{"formula": "1L-WSeTe/1L-PdSe2", "xc": "r2SCAN+rVV10 with HSE06 band edges", "remark": "this method failed a lab check: barrier for holes", "valence band offset (PdSe2 relative to WSeTe) [eV]": -1.18}
{"formula": "1L-MgCl2/1L-SnS2", "xc": "r2SCAN+rVV10 with HSE06 band edges", "remark": "this method failed a lab check: barrier for holes", "valence band offset (SnS2 relative to MgCl2) [eV]": 1.82}
{"formula": "1L-MgCl2/1L-WSeTe", "xc": "r2SCAN+rVV10 with HSE06 band edges", "remark": "this method failed a lab check: barrier for holes", "valence band offset (WSeTe relative to MgCl2) [eV]": 4.61}
{"formula": "Mo0.25W0.75S2 on WSSe", "xc": "r2SCAN+rVV10 with HSE06 band edges", "remark": "this method failed a lab check: barrier for holes", "valence band offset (WSSe relative to Mo0.25W0.75S2) [eV]": 0.703}